Calculated properties

compound	space group	case	method	remark	result
Ag₃CrS₄	I4̄2m	Sb-for-S substitution (SbS), on 1 of 16 sublattice sites	vdW-DF-C09	doubtful: it includes the strain energy of another functional's geometry	energy of substitution 2.0 eV
Ag₂AuPt(110) surface	Pmm2	thickness t = 4.6 Å	HSE	doubtful: the k-mesh, or the interpolation on it, may be too coarse	vacuum work function 5.2 eV